[DFT (PBE)] PbCdF4 (space group R-3m): static dielectric constant = 17.9
[PET-OMat-S (machine-learned potential)] GeSn7 (space group P-43m), ε = +1.6% along [110], all other strain components zero: energy relative to the unstrained cell = 1.723 meV/atom, uniaxial stress, positive in tension = 0.997 GPa
[DFT (PBEsol)] Ti3Pt3Ge2Si (space group C222): hole mass (harmonic mean over directions) = 0.684 m_e
[DFT-LDA] Bi2RuAlO6 (space group Fm-3m) (remark: doubtful): largest spin moment on one atom = 0.000 μB